First-principles data

- TaSi2 (space group P6222, #180), self-supporting film (orientation (0001), thickness 0.66 nm), thickness of 3 atomic planes: r²SCAN relaxed d_1,2 (top layer = 1) 2.215 Å, relaxed d_2,3 (top layer = 1) 2.215 Å
- Ni2Si (space group Pnma, #62), self-supporting film (orientation (001), thickness 1.05 nm), slab of 18 atomic layers cleaved to leave Ni 0.64 Å above the underlying Si plane on each face: r²SCAN relaxed d_1,2 (top layer = 1) 0.447 Å, relaxed d_2,3 (top layer = 1) 0.411 Å, relaxed d_3,4 (top layer = 1) 0.790 Å
- HfSi2 (space group Cmcm, #63), self-supporting film (orientation (010), thickness 0.97 nm), slab of 6 atomic layers cleaved to leave Si 2.10 Å above the underlying Hf plane on each face: r²SCAN relaxed d_1,2 (top layer = 1) 2.189 Å, relaxed d_2,3 (top layer = 1) 0.692 Å, relaxed d_3,4 (top layer = 1) 1.604 Å
- NbP (space group I41md, #109), self-supporting film (orientation (112), thickness 1.09 nm), non-symmetric slab, 10 layers of atoms, niobium-terminated upper face decorated with ordered nitrogen adatoms at an areal density of 3.4 nm⁻²: r²SCAN (remark: magnetic here, unlike the bulk, perhaps spuriously) relaxed d_1,2 (top layer = 1) 0.048 Å, relaxed d_2,3 (top layer = 1) 1.955 Å, relaxed d_3,4 (top layer = 1) 0.440 Å
- ScAl (space group Pm-3m), free-standing 1.86 nm thick (100) film, 11 atomic layers, both faces Al-terminated: r²SCAN relaxed d_1,2 (top layer = 1) 1.531 Å, relaxed d_2,3 (top layer = 1) 1.709 Å, relaxed d_3,4 (top layer = 1) 1.714 Å
- AuAl2 (space group Fm-3m, #225), self-supporting film (orientation (100), thickness 1.1 nm), 7-layer slab, Al-terminated on both sides: r²SCAN relaxed d_1,2 (top layer = 1) 1.472 Å, relaxed d_2,3 (top layer = 1) 1.489 Å, relaxed d_3,4 (top layer = 1) 1.530 Å
- Al2Sc (space group Fd-3m, #227), self-supporting film (orientation (110), thickness 1.16 nm), 9-layer slab, Al-terminated on both sides: r²SCAN relaxed d_1,2 (top layer = 1) 1.180 Å, relaxed d_2,3 (top layer = 1) 1.413 Å, relaxed d_3,4 (top layer = 1) 1.335 Å
- Al3Hf (space group I4/mmm, #139), self-supporting film (orientation (001), thickness 0.66 nm), D0₂₂ phase, N = 3 layers, double-sided Al termination: r²SCAN relaxed d_1,2 (top layer = 1) 2.104 Å, relaxed d_2,3 (top layer = 1) 2.104 Å